First-principles data

Task: estimate the DFT (r2SCAN) result for rhombohedral ScCm(BO3)2 [R-3, No. 148].
Answer: formation enthalpy -3.2 eV atom⁻¹

Task: estimate the r2SCAN+rVV10 result for monoclinic BiCdO2I [P21/m, No. 11].
Answer: formation enthalpy -1.2 eV atom⁻¹

Task: estimate the DFT (r2SCAN) result for hexagonal Sc2MnCu3 [P63/mmc, No. 194].
Answer: formation enthalpy -0.2 eV atom⁻¹

Q: What does DFT (r2SCAN) give for monoclinic K3BaAc2O6 [C2/m, No. 12]?
A: The formation enthalpy is -2.5 eV atom⁻¹.

Q: What does DFT (r2SCAN) give for hexagonal Mg2Ga [P-62m, No. 189]?
A: The formation enthalpy is -0.2 eV atom⁻¹.
Measurements on Mg2Ga (P-62c) find a formation enthalpy of -27.2 kJ/mol (derived from measured fusion and liquid mixing enthalpies, fusion and mixing calorimetry).

Q: What does r2SCAN+U give for Rb2BaCr3F12 [R-3m]?
A: The formation enthalpy is -3.2 eV atom⁻¹.

Task: estimate the r2SCAN+rVV10 result for monoclinic Rb2Sm2ZrSe6 [C2/m, No. 12].
Answer: formation enthalpy -1.9 eV atom⁻¹

Task: estimate the DFT (r2SCAN) result for tetragonal La5Cu2In [I4/mcm, No. 140].
Answer: formation enthalpy -0.2 eV atom⁻¹

Task: estimate the DFT (r2SCAN) result for tetragonal MnZn5 [P4/mmm, No. 123].
Answer: formation enthalpy 0.0 eV atom⁻¹

Task: estimate the r2SCAN+rVV10 result for monoclinic C4H6CdO2S4 [C2/c, No. 15].
Answer: formation enthalpy -0.3 eV atom⁻¹

Task: estimate the DFT (r2SCAN) result for rhombohedral CaY2Ni9 [R-3m, No. 166].
Answer: formation enthalpy -0.3 eV atom⁻¹

Q: What does DFT (r2SCAN) give for cubic Nb6SnSb [Pm-3, No. 200]?
A: The formation enthalpy is -0.3 eV atom⁻¹.

Q: What does DFT (r2SCAN) give for monoclinic Ta2Pd3Pt2 [C2/m, No. 12]?
A: The formation enthalpy is -0.6 eV atom⁻¹.

Task: estimate the DFT (r2SCAN) result for triclinic Mg8In3 [P-1, No. 2].
Answer: formation enthalpy -0.1 eV atom⁻¹

Q: What does r2SCAN+U give for monoclinic V(CO3)2 [C2/c, No. 15]?
A: The formation enthalpy is -1.7 eV atom⁻¹.

Task: estimate the DFT (r2SCAN) result for Ca3AuAl3Sn2 [P-62m].
Answer: formation enthalpy -0.6 eV atom⁻¹

Q: What does DFT (r2SCAN) give for tetragonal CaRuSi3 [I4mm, No. 107]?
A: The formation enthalpy is -0.5 eV atom⁻¹.

Task: estimate the DFT (r2SCAN) result for monoclinic Ce2CuS4 [P21/m, No. 11].
Answer: formation enthalpy -1.8 eV atom⁻¹

Q: What does DFT (r2SCAN) give for orthorhombic Cs3Pt2O4 [Cmcm, No. 63]?
A: The formation enthalpy is -1.2 eV atom⁻¹.

Q: What does DFT (r2SCAN) give for monoclinic La8NiGa2 [C2/m, No. 12]?
A: The formation enthalpy is -0.3 eV atom⁻¹.

Task: estimate the r2SCAN+U result for triclinic Cs2Cu2P6O18·8H2O [P-1, No. 2].
Answer: formation enthalpy -1.7 eV atom⁻¹

Task: estimate the DFT (r2SCAN) result for orthorhombic HfZr2NiPt2Al3 [Amm2, No. 38].
Answer: formation enthalpy -1.0 eV atom⁻¹

Task: estimate the DFT (r2SCAN) result for orthorhombic Zr2Ni2Zn [Immm, No. 71].
Answer: formation enthalpy -0.4 eV atom⁻¹

Q: What does DFT (r2SCAN) give for orthorhombic Ti4Ga3Al [Pmmm, No. 47]?
A: The formation enthalpy is -0.5 eV atom⁻¹.